{"formula": "BiGa2S4", "sg": "P4/nnc", "xc": "r2SCANh", "electronic permittivity": 6.13, "lowest optical vibration at Γ [cm⁻¹]": 35, "highest vibration at Γ, with the longitudinal shift [cm⁻¹]": 406}
{"formula": "ZrV3O9", "sg": "C2/c, No. 15", "xc": "HSE06, on the structure from r2SCAN+U", "electronic permittivity": 3.93}
{"formula": "ordered PbHf0.75Ti0.25O3", "sg": "Pm, No. 6", "xc": "hybrid DFT (HSE06)", "electronic permittivity": 5.18, "lowest optical vibration at Γ [cm⁻¹]": 31, "highest vibration at Γ, with the longitudinal shift [cm⁻¹]": 794}
{"formula": "BaV4O9", "sg": "P2/c, No. 13", "xc": "HSE06, on the structure from r2SCAN+U", "electronic permittivity": 4.62}
{"formula": "Ag2SO3", "sg": "P2_1/c, No. 14", "xc": "DFT (r2SCAN)", "electronic permittivity": 4.25, "lowest optical vibration at Γ [cm⁻¹]": 42, "highest vibration at Γ, with the longitudinal shift [cm⁻¹]": 1037}
{"formula": "MgAl2SiN4", "sg": "Pmn21", "xc": "DFT (r2SCAN)", "electronic permittivity": 4.14, "lowest optical vibration at Γ [cm⁻¹]": 230, "highest vibration at Γ, with the longitudinal shift [cm⁻¹]": 985}
{"formula": "Bi4GeTe7", "sg": "P-3m1, No. 164", "xc": "DFT (r2SCAN)", "electronic permittivity": 27.22}
{"formula": "MgP2", "sg": "Pna21", "xc": "HSEsol", "electronic permittivity": 6.55, "lowest optical vibration at Γ [cm⁻¹]": 68, "highest vibration at Γ, with the longitudinal shift [cm⁻¹]": 491}
{"formula": "ordered ZnGe0.5Si0.5N2", "sg": "P2_1, No. 4", "xc": "DFT (r2SCAN)", "electronic permittivity": 5.11, "lowest optical vibration at Γ [cm⁻¹]": 138, "highest vibration at Γ, with the longitudinal shift [cm⁻¹]": 951, "polar coupling factor 1/ε∞ − 1/ε0": 0.09228}
{"formula": "ordered PtSe0.25S0.75", "sg": "I-42m, No. 121", "xc": "DFT (r2SCAN)", "electronic permittivity": 13.26, "lowest optical vibration [cm⁻¹]": 79, "highest vibration at Γ, with the longitudinal shift [cm⁻¹]": 443, "largest principal refractive index": 4.16, "mean Born charge of Pt [e]": -0.63}
{"formula": "Al2GeTe", "sg": "I-42d, No. 122", "xc": "hybrid DFT (HSE06)", "electronic permittivity": 9.88, "lowest optical vibration at Γ [cm⁻¹]": 76, "highest vibration at Γ, with the longitudinal shift [cm⁻¹]": 403}
{"formula": "Ba3Hf2O7", "sg": "I4/mmm, No. 139", "xc": "DFT (r2SCAN)", "electronic permittivity": 4.16, "lowest optical vibration at Γ [cm⁻¹]": 64, "highest vibration at Γ, with the longitudinal shift [cm⁻¹]": 685, "mean frequency of the polar vibrations [cm⁻¹]": 150, "least principal static permittivity": 21.6}